Simulation summary

We ran PBE0-D3(BJ)//ωB97X-D3(BJ) on the gas-phase reaction WH2(O)Cl2 + H2 → WH3(O)Cl + HCl (remark: the same calculation in ωB97M-V missed its lab check on transition metals' reaction enthalpies) and found that its molar reaction enthalpy ΔrH at T = 298 K is 90.6 kJ/mol.
When a C atom (bonded to O and 2 C, and to N of the surface) of intact adsorbed hexafluoroacetylacetone (enol) on aminated monoclinic HfO2(001) slab with 3.8 NH2 and 3.8 OH per nm², both in bridge sites (coverage 0.95 per nm²) is calculated with HSE06 ΔSCF on r²SCAN+rVV10 geometries (remark: its lab check passed, but had no case like this; the surface is metastable, as it has a lower form; at best metastable, as a reacted form is lower; a bond of the surface opens), the EB(C 1s) (adsorbate-free surface E_vac = 0, calibrated to one experimental line) is 292.55 eV.
We ran r²SCAN+rVV10 on a Pca2_1 ZrO2 (101) slab in vacuum (8 cation layers) (polar axis c, with 3 × (O replaced by NH) on each face per 37 Å² cell) (remark: not checked against measurements; it may have no barrier to the lower form; only metastable) and found that its cation layer 7–8 spacing change vs. bulk (layer 1 at the positive polar face) is -11.6 %.
When Re on Ta's site in amorphous Ta40W35Si25 (mean over sites) is calculated with RPBE on r²SCAN geometries (remark: not checked against measurements; a learned potential made the glass; only 2 sites gave a value; sites were chosen for an easy hop of the host's atom), the binding energy to a neighboring Ta vacancy (positive = attractive) is -0.22 eV, the activation barrier for a jump into an adjacent vacant Ta site is 1.14 eV and the vacancy-hop activation energy relative to Ta self-diffusion (migration barrier difference minus binding energy) is 0.52 eV.
We ran ωB97X-D3(BJ) on gaseous Sc(N(CH3)2)2I and found that its permanent electric dipole moment (μ) is 3.73 D.
When α-In2Se3-type AlInSeTe2 monolayer, atomic planes Te/Al/Se/In/Te from bottom to top (the polar form is the one with its fourfold metal below, in a form with sixfold metals and the middle anion centred (AbCaB), on the polar form's lattice) is calculated with r2SCAN (remark: not checked against measurements), the ΔE relative to the polar phase is 741.69 meV per 5-atom cell.
We ran r²SCAN with HSE06 band edges on a Cr interstitial in c-boron phosphide (in the growth that favours it most, with chemical potentials relative to the elements of -0.51 eV for Cr) (remark: a lower state may be missing; an unsure finite-size correction; not checked against measurements) and found that its formation energy (charge +2, Fermi level at VBM) is 3.77 eV.
We ran transition-state theory with Eckart tunneling on PW6B95-D3(BJ)//ωB97X-D3(BJ) on the exchange reaction RhCl(PF3)2(g) + SiH2I2(g) → RhI(PF3)2(g) + SiH2ClI(g) (remark: not checked against measurements; overstated, as the saddle lies below the reactants) and found that its log₁₀ of the rate coefficient in cm³ molecule⁻¹ s⁻¹ at 100 °C in the high-pressure limit is -9.7, its log₁₀ of the rate coefficient in cm³ molecule⁻¹ s⁻¹ at 200 °C in the high-pressure limit is -9.9, its log₁₀ of the rate coefficient in cm³ molecule⁻¹ s⁻¹ at 300 °C in the high-pressure limit is -10.8 and its log₁₀ of the rate coefficient in cm³ molecule⁻¹ s⁻¹ at 400 °C in the high-pressure limit is -11.5.